Relaxed structures from a DFT study of a free-standing (001) film of 6 cation layers cut from brookite (Pbca) TiO2; indexed on a 9.2 × 5.4 × 5.1 Å cell, with 1 × (3 O replaced by 2 N) on each face per 50 Å² cell

They can include metastable forms, forms that only their symmetry keeps from distorting, and reference structures, such as a clean host or a free molecule. Many lattices were held, and may come from another functional. Learned potentials proposed many of the starting structures, and made any amorphous part.

A film (4 N, 42 O and 24 Ti atoms), relaxed in r2SCAN+rVV10:
70
Lattice="5.4414 0 0 0 9.1668 0 0 0 29.9" pbc="T T F"
O 1.266 2.568 7.009
O 3.722 4.918 7.885
O 1.118 8.85 7.949
Ti 2.251 3.787 8.057
Ti 0.833 1.436 8.325
N 0.93 4.705 8.883
O 3.597 9.096 8.932
Ti 4.77 5.642 9.203
Ti 2.086 8.02 9.287
N 2.137 2.427 9.417
O 4.969 2.11 9.523
O 3.185 6.614 10.022
O 0.44 7.137 10.008
Ti 3.464 1.107 10.283
Ti 0.668 3.474 10.47
O 4.559 4.6 10.695
O 1.846 9.133 10.701
O 4.609 0.096 11.455
O 1.902 4.486 11.486
Ti 0.454 7.95 11.71
Ti 3.2 5.798 11.751
O 3.359 2.119 12.158
O 0.635 2.461 12.182
O 4.796 6.687 12.569
O 2.074 7.06 12.56
Ti 4.925 1.254 13.063
Ti 2.257 3.288 13.07
O 3.533 4.665 13.33
O 0.792 9.08 13.322
O 3.519 0.092 14.005
O 0.804 4.49 14.01
Ti 4.894 5.719 14.281
Ti 2.154 8.034 14.259
O 4.845 2.118 14.751
O 2.135 2.46 14.764
O 3.288 6.707 15.135
O 0.578 7.049 15.149
Ti 3.269 1.134 15.641
Ti 0.529 3.448 15.619
O 4.619 4.677 15.889
O 1.905 9.075 15.895
O 4.632 0.087 16.577
O 1.89 4.502 16.57
Ti 3.166 5.879 16.83
Ti 0.498 7.913 16.836
O 3.35 2.107 17.339
O 0.628 2.48 17.331
O 4.788 6.706 17.717
O 2.064 7.048 17.742
Ti 2.223 3.369 18.149
Ti 4.969 1.217 18.19
O 3.521 4.681 18.414
O 0.813 9.071 18.446
O 3.576 0.034 19.197
O 0.864 4.566 19.204
Ti 4.756 5.693 19.43
Ti 1.96 8.059 19.616
O 4.983 2.03 19.891
O 2.238 2.553 19.878
O 0.455 7.056 20.377
N 3.288 6.74 20.482
Ti 3.336 1.146 20.612
Ti 0.652 3.524 20.696
O 1.827 0.07 20.967
N 4.493 4.462 21.016
Ti 4.592 7.73 21.575
Ti 3.172 5.38 21.842
O 4.306 0.316 21.949
O 1.701 4.248 22.014
O 4.156 6.598 22.891

A film (4 N, 42 O and 24 Ti atoms), relaxed in r2SCAN+rVV10:
70
Lattice="5.4414 0 0 0 9.1668 0 0 0 29.8" pbc="T T F"
O 4.288 2.193 6.992
O 1.005 8.762 7.775
O 3.648 5.084 7.901
Ti 5.047 0.782 7.988
Ti 3.971 3.329 8.324
O 0.45 4.324 8.647
N 3.643 9.08 8.734
Ti 2.078 8.12 9.111
Ti 4.719 5.812 9.232
O 2.476 2.636 9.42
N 5.032 1.989 9.477
O 0.542 7.059 9.931
O 3.194 6.681 9.984
Ti 0.856 3.357 10.146
Ti 3.444 1.117 10.362
O 1.836 0.009 10.576
O 4.525 4.635 10.615
O 1.86 4.492 11.338
O 4.611 0.045 11.411
Ti 3.194 5.727 11.652
Ti 0.502 7.928 11.663
O 3.367 2.105 12.101
O 0.658 2.436 12.065
O 4.823 6.67 12.491
O 2.094 7.064 12.488
Ti 4.973 1.269 12.975
Ti 2.19 3.293 12.988
O 3.498 4.655 13.246
O 0.822 9.068 13.238
O 3.54 0.076 13.934
O 0.793 4.469 13.914
Ti 4.89 5.719 14.186
Ti 2.185 8.013 14.171
O 4.861 2.104 14.668
O 2.137 2.447 14.663
O 3.305 6.691 15.056
O 0.588 7.028 15.063
Ti 3.275 1.115 15.548
Ti 0.525 3.439 15.548
O 4.624 4.661 15.807
O 1.911 9.064 15.813
O 4.637 0.071 16.495
O 1.899 4.485 16.482
Ti 0.508 7.899 16.745
Ti 3.175 5.862 16.754
O 0.635 2.464 17.247
O 3.359 2.095 17.253
O 4.798 6.691 17.635
O 2.071 7.033 17.657
Ti 4.973 1.198 18.106
Ti 2.233 3.35 18.064
O 3.526 4.668 18.332
O 0.821 9.056 18.362
O 3.584 0.02 19.115
O 0.87 4.552 19.119
Ti 4.765 5.681 19.346
Ti 1.965 8.047 19.534
O 4.99 2.016 19.807
O 2.245 2.538 19.792
O 0.461 7.043 20.296
N 3.294 6.727 20.399
Ti 3.345 1.133 20.53
Ti 0.658 3.511 20.611
O 1.834 0.057 20.885
N 4.5 4.448 20.933
Ti 4.596 7.716 21.493
Ti 3.178 5.365 21.758
O 4.312 0.303 21.868
O 1.708 4.234 21.928
O 4.161 6.585 22.808

A film (4 N, 42 O and 24 Ti atoms), relaxed in r2SCAN+rVV10:
70
Lattice="5.4414 0 0 0 9.1668 0 0 0 29.7" pbc="T T F"
O 4.281 2.198 6.98
O 1.002 8.769 7.762
O 3.644 5.09 7.888
Ti 5.043 0.788 7.975
Ti 3.964 3.335 8.313
O 0.447 4.331 8.631
N 3.64 9.084 8.722
Ti 2.074 8.125 9.097
Ti 4.717 5.817 9.216
O 2.471 2.641 9.407
N 5.027 1.996 9.464
O 0.538 7.063 9.917
O 3.191 6.686 9.97
Ti 0.85 3.362 10.131
Ti 3.44 1.122 10.351
O 1.833 0.013 10.564
O 4.522 4.639 10.599
O 1.857 4.496 11.325
O 4.61 0.049 11.397
Ti 3.191 5.733 11.636
Ti 0.5 7.931 11.652
O 3.362 2.108 12.088
O 0.654 2.44 12.051
O 4.818 6.674 12.476
O 2.09 7.066 12.474
Ti 4.971 1.269 12.96
Ti 2.184 3.3 12.97
O 3.497 4.656 13.229
O 0.819 9.07 13.227
O 3.539 0.077 13.916
O 0.794 4.476 13.899
Ti 4.889 5.714 14.168
Ti 2.192 8.017 14.158
O 2.129 2.447 14.647
O 4.853 2.108 14.652
O 3.3 6.689 15.046
O 0.585 7.028 15.057
Ti 3.266 1.131 15.533
Ti 0.519 3.434 15.544
O 4.616 4.663 15.787
O 1.918 9.06 15.801
O 4.656 0.074 16.471
O 1.894 4.486 16.475
Ti 3.184 5.854 16.741
Ti 0.528 7.885 16.73
O 3.336 2.089 17.226
O 0.624 2.479 17.224
O 4.791 6.694 17.616
O 2.058 7.025 17.649
Ti 2.214 3.349 18.049
Ti 4.963 1.15 18.064
O 3.546 4.632 18.304
O 0.855 9.079 18.376
O 3.633 0.054 19.102
O 0.88 4.595 19.136
Ti 4.716 5.707 19.351
Ti 1.863 7.946 19.569
O 4.962 2.104 19.729
O 2.175 2.482 19.785
N 3.129 6.579 20.235
O 0.243 7.223 20.296
Ti 3.436 1.233 20.484
Ti 0.639 3.542 20.604
N 4.516 4.503 20.979
O 2.265 8.915 21.068
Ti 4.191 7.918 21.387
Ti 3.112 5.371 21.725
O 4.511 0.507 21.812
O 1.712 4.186 21.939
O 3.873 6.782 22.72

A film (4 N, 42 O and 24 Ti atoms), relaxed in r2SCAN+rVV10:
70
Lattice="5.4414 0 0 0 9.1668 0 0 0 29.7" pbc="T T F"
O 1.26 2.567 6.991
O 3.719 4.917 7.868
O 1.117 8.85 7.928
Ti 2.245 3.788 8.038
Ti 0.827 1.435 8.306
N 0.928 4.707 8.863
O 3.597 9.102 8.908
Ti 4.769 5.644 9.183
Ti 2.094 8.021 9.261
N 2.131 2.427 9.398
O 4.965 2.113 9.506
O 3.188 6.618 10.003
O 0.444 7.138 9.989
Ti 3.456 1.116 10.26
Ti 0.665 3.472 10.457
O 4.559 4.603 10.676
O 1.848 9.134 10.677
O 4.609 0.094 11.431
O 1.904 4.489 11.463
Ti 3.208 5.793 11.736
Ti 0.468 7.948 11.686
O 3.344 2.113 12.133
O 0.623 2.468 12.165
O 4.801 6.695 12.544
O 2.08 7.069 12.543
Ti 4.909 1.236 13.017
Ti 2.256 3.305 13.056
O 3.543 4.665 13.3
O 0.804 9.096 13.297
O 3.539 0.089 14.006
O 0.819 4.509 13.974
Ti 2.182 8.058 14.225
Ti 4.948 5.737 14.253
O 4.807 2.128 14.715
O 2.114 2.468 14.756
O 3.274 6.698 15.109
O 0.568 7.087 15.131
Ti 0.497 3.381 15.598
Ti 3.305 1.202 15.693
O 4.603 4.678 15.842
O 1.921 9.098 15.897
O 4.673 0.152 16.63
O 1.857 4.511 16.568
Ti 3.216 5.814 16.751
Ti 0.576 8.033 16.796
O 0.488 2.507 17.249
O 3.299 2.142 17.307
O 4.854 6.67 17.628
O 2.146 7.06 17.663
Ti 2.152 3.417 18.095
Ti 5.011 1.161 18.372
O 3.549 4.604 18.444
O 0.753 8.982 18.526
O 3.5 0.198 19.097
Ti 4.927 5.782 19.228
O 0.851 4.402 19.306
O 1.608 2.086 19.437
Ti 2.389 7.948 19.437
O 4.591 2.075 20.222
N 3.584 6.661 20.223
O 0.835 6.863 20.211
Ti 2.774 1.412 20.7
Ti 0.513 3.271 20.762
N 2.071 8.941 21.233
O 4.869 4.586 21.531
O 1.896 2.67 21.791
Ti 1.133 7.446 21.915
Ti 3.863 6.094 21.973
O 2.21 6.202 22.709
O 4.925 7.401 22.672
